First-principles data

crystal  symmetry  case  method  result  measured
lead bromide  P4₂/mnm  +1% (001) biaxial strain  PBE  electron effective mass 0.31 m_e  -
fcc copper  -  -  GFN1-xTB (tight binding)  shear modulus (VRH average) 20.13 GPa; E_VRH 55.26 GPa; elastic stiffness c11 89.12 GPa; elastic stiffness c12 63.75 GPa; elastic stiffness c44 27.44 GPa; Poisson's ratio (Voigt–Reuss–Hill average) 0.372  shear modulus = 46 GPa (99.90% pure), Young's modulus = 120 GPa (hard drawn), C11 = 170 GPa (fcc, single crystal, listed beside 0 K calculations), C12 = 121.4 GPa (fcc), C44 = 75 GPa (single crystal, 300 K), Poisson's ratio = 0.35 (fcc)